Simulation summary

According to optB88-vdW//rev-vdW-DF2, triclinic WO3 [P-1] (remark: not checked against measurements; has imaginary modes) has an E_form of -2.4 eV/atom. Experiment gives it a formation enthalpy of -2.18 eV/atom (triclinic).

At the RPBE//rev-vdW-DF2 level, hexagonal copper phosphide Cu₃P [P6₃cm, hexagonal] (remark: not checked against measurements) shows an E_form (from solid Cu and black phosphorus) of 0.0 eV/atom.

At the optB88-vdW//rev-vdW-DF2 level, zinc-blende CoN (remark: not checked against measurements; has imaginary modes) shows an E_form of 0.0 eV/atom.

According to r2SCAN, tetragonal titanium aluminum nitride TiAlN₂ [I4₁/amd, tetragonal] (alloy with ordered site occupancies) has an E_form of -1.6 eV/atom.

According to optB88-vdW//rev-vdW-DF2, A15 V₃Al (remark: has imaginary modes) has an E_form of -0.1 eV/atom.

At the optB88-vdW//rev-vdW-DF2 level, A15 Mo₃Al shows an E_form of -0.2 eV/atom.

At the RPBE//rev-vdW-DF2 level, C49 HfSi2 [Cmcm] shows an E_form of -0.5 eV/atom.

According to optB88-vdW//rev-vdW-DF2, alpha-AlH₃ (remark: not checked against measurements) has an E_form of -0.1 eV/atom. In the lab, AlH3 (R-3c) shows a formation enthalpy of -12 kJ/mol, or -0.031 eV/atom (298 K, calorimetry).

At the RPA@PBEsol//rev-vdW-DF2 level, B2 CoAl (remark: not checked against measurements; counts from a ferromagnet, for which the RPA is doubtful) shows an E_form of -0.6 eV/atom. When it is measured, the formation enthalpy is -26.4 kcal/mol (298 K).

According to RPBE//rev-vdW-DF2, zinc-blende CuCl (remark: not checked against measurements; has imaginary modes) has an E_form of -0.3 eV/atom. Measurements on it find a formation enthalpy of -137 kJ/mol (298 K).

At the r2SCAN+rVV10//rev-vdW-DF2 level, Ru2Al3 [I4/mmm] shows an E_form of -0.8 eV/atom.

At the RPBE//rev-vdW-DF2 level, cubic WAl₁₂ intermetallic [Im3̄, cubic] shows an E_form of -0.1 eV/atom.